With ωB97X-D3(BJ), we obtain for the reaction WBr5(g) + SiH3N(CH3)2(g) → W(N(CH3)2)Br4(g) + SiH3Br(g) (ligand exchange) a r(W–Br) of the reacting bond in the first reactant of 2.39 Å, a Mayer bond order in reactant 1 of the W–Br bond involved in the reaction of 1.20, a Hirshfeld charge of W in the first reactant of 0.39 e, a length of the reacting Si–N bond in the second reactant of 1.72 Å, a Mayer's bond order for the reacting silicon-nitrogen bond in the second-listed reactant of 1.11 and a Hirshfeld atomic charge q(Si) in the second reactant of 0.34 e. Calculations on the gas-phase ligand-exchange TS for WH2Br3 + SiH4 → WH3Br2 + SiH3Br (doublet reaction channel) with ωB97X-D3(BJ) yield a r_W–Br (breaking bond) of 2.62 Å, a Mayer bond order of the breaking W–Br bond of 0.53, a r_Si–H (breaking bond) of 1.90 Å, a Mayer bond order of the breaking Si–H bond of 0.24, a bond-forming W···H distance of 1.73 Å and a W–H Mayer bond order (forming bond) of 0.64.